DFT results

Calculations on Hf2IrSi2 (P4/mbm) with GGA-PBEsol (remark: without LO-TO splitting) yield a highest optical phonon frequency at Γ of 470 cm^-1.